First-principles data

According to PBEsol on HSE06 geometries, Zr-site Al complexed with O-site C in m-O$_{2}$Zr (charge 0, spin 1/2, on the O site with 3 Zr at a mean 2.09 Å, about C1 symmetry, nucleus: O with 4 Zr at 2.12 to 2.37 Å, 2.84 Å from the atom with the most spin) (remark: this charge is never the stable one) has a ¹⁷O isotropic hyperfine coupling constant of -9.09 MHz, an axial component of the ¹⁷O hyperfine tensor, (A∥ − A$_{iso}$)/2 of -2.65 MHz, a nuclear quadrupole coupling constant of ¹⁷O of -1.06 MHz and a N↑ − N↓ in the atom's Voronoi cell of 0.021 electrons.
According to harmonic transition-state theory on RPBE//rev-vdW-DF2, *CH$_{4}$ → *CH$_{3}$ + *H over Ir(100) (remark: the reactant is unbound in this method, so this means little) has a log₁₀ of the forward rate constant k$_{f}$ (s⁻¹) at 200 °C of 5.2, a log₁₀ of the forward rate constant k$_{f}$ (s⁻¹) at 300 °C of 6.1 and a log₁₀ of the forward rate constant k$_{f}$ (s⁻¹) at 400 °C of 6.8.
At the r2SCAN on r2SCAN+rVV10 geometries level, a surface Pt atom (bonded to H and 9 Pt; level with the adsorbate-free surface's top heavy atom; one of 3 alike) beside the adsorbed product of the step Pt(MeCp)Me3 → C9H15Pt* + H* (Pt(MeCp)Me3 dissociates at a C-H bond of the ring's methyl) on bare Pt(111) surface (adsorbed at a surface density of 0.94 × 10¹⁴ per cm²) (remark: the program warned about the relaxation's electronic state; the product may have lower forms) shows a Pt Bader charge (ground state) of -0.04 e and a Bader charge on core-ionised Pt, counting the hole's positive charge of 0.02 e.
At the LAK ΔSCF on r2SCAN geometries level, a Ti atom (bonded to 3 N at 2.08 to 2.09 Å and 2 O at 2.17 to 2.28 Å; 3.3 Å from the defect's centre; in the electrode's outer plane that the polarization points towards) at H on O's site (1.9 Å into the orthorhombic Hf0.5Zr0.5O2 from the electrode's outer plane that the polarization points towards) in a stack of orthorhombic Hf$_{0.5}$Zr$_{0.5}$O$_{2}$ sandwiched between two TiN(111) electrodes with 5.6 extra O/nm² (remark: atoms' shifts narrowly missed their lab check; one small model of the interface; the oxide has a head-to-head domain wall) shows a Ti 2p BE shift vs. the same atom without the defect of -0.12 eV.
At the transition-state theory on r2SCAN+rVV10 with RPBE's prefactor level, an individual Y atom on the (0001) surface of Co (remark: this method missed its lab check on barriers; only a scale, as the barrier is under 3 kT) shows a Γ$_{hop}$ per path in the easiest direction at 25 °C of 6.5e+11 s⁻¹, a Γ$_{hop}$ per path in the easiest direction at 100 °C of 7.5e+11 s⁻¹, a Γ$_{hop}$ per path in the easiest direction at 250 °C of 8.9e+11 s⁻¹ and a Γ$_{hop}$ per path in the easiest direction at 400 °C of 9.8e+11 s⁻¹.
At the DFT-r2SCAN level, a Zn atom (bonded to 4 O; 3.09 Å from the defect) at interstitial H (charge +1; as a hydroxyl; nearest metals Zn at 2.5 Å, In at 2.7 Å, Zn at 3.0 Å, Zn at 3.1 Å and Ga at 3.4 Å) in amorphous InGaZnO$_{4}$ with a low mass density of 5.24 g cm⁻³ (remark: such values missed their lab check; a learned potential made the glass; includes a lasting rearrangement of the glass) shows a C_Q(⁶⁷Zn) of 25.1 MHz and an electric field gradient asymmetry parameter of 0.53.
According to transition-state theory with Eckart tunneling on PBE0-D3(BJ)//ωB97X-D3(BJ), the gas-phase ligand exchange MoH(O)2Br + SiH4 → MoH2(O)2 + SiH3Br (remark: not checked against measurements) has a decadic logarithm of the reaction rate constant in cm³ per molecule per second at 100 °C in the high-pressure limit of -23.9, a decadic logarithm of the reaction rate constant in cm³ per molecule per second at 200 °C in the high-pressure limit of -21.6, a decadic logarithm of the reaction rate constant in cm³ per molecule per second at 300 °C in the high-pressure limit of -20.2 and a decadic logarithm of the reaction rate constant in cm³ per molecule per second at 400 °C in the high-pressure limit of -19.1.
At the DFT-HSE06 level, Al on Sn's site next to In on Sn's site in rutile SnO2 (space group P42/mnm) (charge -1, spin 1/2, about Cs symmetry, nucleus: Sn with 6 O at 2.05 to 2.07 Å, 4.83 Å from the atom with the most spin) (remark: the isotropic part lacks core polarization) shows a principal ¹¹⁹Sn hyperfine coupling constant of smallest magnitude of 11.3 MHz, a ¹¹⁹Sn hyperfine A-tensor eigenvalue with the second-largest absolute value of 11.3 MHz and a largest-magnitude ¹¹⁹Sn A-tensor principal component of 12.5 MHz.
According to B3LYP-D4/C-PCM with no outer waters, the triply charged cation [Au(C$_{2}$H$_{7}$NO)$_{2}$(H$_{2}$O)]³⁺ in water (square planar, singlet, ligand bound by 1 alcohol OH and 2 amine N, protonated at alcohol O and coordinated alcohol O; ligand, in any protonation state: ethanolamine) has an O–H bond length for the most positively charged H of 0.979 Å, a zero-point vibrational energy of 608.6 kJ mol⁻¹ and a coordination number of Au of 4.
According to DFT-r2SCAN, an O atom (bonded to 2 In and 1 Ga; to 1 In and 2 Ga without the defect; 1.61 Å from the defect) at an O vacancy with one H 6.8 Å away (charge +1; as H on metal; the missing O was bonded to 2 In, 1 Ga and 1 Zn; the metals nearest to the vacant site are Zn at 1.9 Å, In at 1.9 Å, Ga at 2.3 Å, In at 2.5 Å and In at 3.4 Å) in a-In–Ga–Zn–O with cation ratio In:Ga:Zn = 3:2:1 (remark: not checked against measurements; a learned potential made the glass; includes a lasting rearrangement of the glass; without the cell's charged background, about 0.2 eV higher per unit of positive charge; with the core hole its sign may differ) has an initial-state O 1s core-level shift (CLS) from the mean O binding energy in the defect-free film of -0.33 eV and an initial-state O 1s core-level binding energy shift relative to the same atom in the defect-free structure of 0.17 eV.
At the ωB97M-V/C-PCM//B3LYP-D4 level, HF$_{2}$⁻-induced Si–Si cleavage of Si(SiH$_{3}$)(OH)$_{2}$-SiH$_{3}$ in water (cluster model for Si) (without additional explicit water molecules, etchant 1 mol L⁻¹, associative route) (remark: this method missed its lab check; the change with temperature is unreliable; with so few waters the barrier may be far off) shows a log10(k$_{Eyring}$/s⁻¹) per bond at 80 °C with 1 mol/L etchant of 7.9.
According to PBEsol (partly with r2SCAN force constants) + T-matrix and Boltzmann transport, W on Ga's site in alpha-Ga2O3 (space group R-3c) (charge +3, no free-carrier scattering, averaged over directions) (remark: the same calculation in r2SCAN missed its lab check on dopants that give free carriers; the defect's scattering is probably a little low) has a defect concentration for a 10% reduction in lattice thermal conductivity at room temperature of 2.7e+19 cm⁻³ and a defect concentration for a 50% reduction in lattice thermal conductivity at room temperature of 4.9e+20 cm⁻³.